DFT results

At the PBEsol level, a neutral vacant lanthanum site (Va(La)) in CuIr4La2As3 in P-4m2, no. 115 (30-atom cell, from the pure elements) shows an E_f of 4.84 eV.

At the vdW-DF2 level, a neutral vacant zinc site (Va(Zn)) (next to 3 Se and 1 Te) in ordered Cd0.6Zn0.4Se0.8Te0.2 in R3m, no. 160 (40-atom cell, from the pure elements) (remark: doubtful: it includes the strain energy of another functional's geometry) shows an E_f of 1.58 eV.

According to SCAN, a neutral oxygen interstitial (O(i)) in CrK3O8 in I-42m, no. 121 (24-atom cell, from the pure elements) (remark: doubtful: it includes the strain energy of another functional's geometry) has an E_f of 1.23 eV.

According to LDA, a neutral Li interstitial in GaBP2 in Pm (24-atom cell, from the pure elements) (remark: doubtful: it includes the strain energy of another functional's geometry) has an E_f of 0.68 eV.

According to PBEsol, a neutral Ir vacancy in IrCuIn4 in Fmmm (24-atom cell, from the pure elements) has an E_f of 0.86 eV.

According to PET-OMat-S (machine-learned potential), a neutral vacant actinium site (Va(Ac)) in a sheet of Ac2SiBr2 (35-atom cell, from the pure elements) has an E_f of 4.88 eV.

At the r²SCAN level, a neutral vacant cobalt site (Va(Co)) (9-fold site) in Co2NbTe3 in P2_1/m, no. 11 (24-atom cell, from the pure elements) (remark: doubtful: it includes the strain energy of another functional's geometry) shows an E_f of 0.34 eV.

At the SCAN level, a neutral vacant lead site (Va(Pb)) (site 3 of 3) in ordered PbSe0.6Te0.4 in Immm, no. 71 (30-atom cell, from the pure elements) (remark: doubtful: it includes the strain energy of another functional's geometry) shows an E_f of 2.08 eV.

According to HSE06, a neutral vacant cesium site (Va(Cs)) (site 1 of 3) in ordered Cs1.5K0.5S in P-4m2, no. 115 (24-atom cell, from the pure elements) (remark: doubtful: it includes the strain energy of another functional's geometry) has an E_f of 2.72 eV.

At the r²SCAN level, a neutral Sc-on-Rh antisite in Sc3Rh2PdGa3 in P31m (27-atom cell, from the pure elements) shows an E_f of 2.48 eV.

According to MACE-MPA-0 (machine-learned potential), a neutral Ir vacancy in UIrGa5 in P4/mmm (28-atom cell, from the pure elements) has an E_f of 2.60 eV.

According to r²SCAN, a neutral Co vacancy in Co2AuS4 in I41/amd (28-atom cell, from the pure elements) has an E_f of 3.50 eV.